With MS2, we obtain for a (101̄0)-oriented slab of Zn (thickness ≈ 11 Å, Pb substituted for the outermost Zn) a work function of 3.73 eV.
With DFT-LDA, we obtain for neutral interstitial N in TiN in I4/mmm (32-atom supercell at -4.5% equibiaxial strain parallel to (001), N-rich growth conditions) an energy of formation of 5.04 eV.
Calculations on the (010) surface plane of Ag₂S in Cmcm (11.1-Å-thick slab) with DFT (PBE) yield a γ_surf of 0.13 J/m^2.
With DFT (PBE), we obtain for Bi substituting for S (site 3 of 4) in W3MoS4Se4 in P3m1 (1 in 12) (remark: doubtful: it includes the strain energy of another functional's geometry) a substitution energy of 2.92 eV.
With PET-OMat-S (machine-learned potential), we obtain for the (010) surface plane of Ga₃PAs₂ in Imm2 (17.8-Å-thick slab) a γ_surf of 0.56 J/m^2.
Calculations on a Ti-on-vanadium substitution (site 1 of 2) in Ta₂NbVC₂ in P3m1 (25% Ti doping) with DFT (PBE) yield a lattice parameter a of 3.088 Å, a c of 19.51 Å, a mean distance between the dopant and its 3 nearest neighbours of 2.152 Å and a volume change per atom of 0.936 %.
Calculations on an atomically thin sheet of BiTeI in P6₃mc (2 layers thick) with r²SCAN+D3(BJ) yield an electron effective mass of 0.30 mₑ.
Calculations on the (110) surface plane of zircon-type BTaO₄ (8.8-Å-thick slab) with PET-OMAD-S (machine-learned potential) yield a γ_surf of 1.70 J/m^2.